Compound & Symmetry & Functional & Result \\
\hline
ZrNbNiP & No. 11 & r²SCAN & electric field gradient V$_{zz}$ at P -0.53 ×10²¹ V/m²; quadrupole asymmetry parameter for phosphorus 0.48 \\
Tl2PdI2Cl4 & C2/m & r2SCAN+rVV10 & electric field gradient V$_{zz}$ at Tl -3.87 ×10²¹ V/m²; quadrupole asymmetry parameter for thallium 0.47; electric field gradient V$_{zz}$ at I 117 ×10²¹ V/m²; quadrupole asymmetry parameter for iodine 0.07; modulus of the iodine nuclear quadrupole coupling e²Qq/h 1949 MHz; highest-frequency I NQR line 584 MHz \\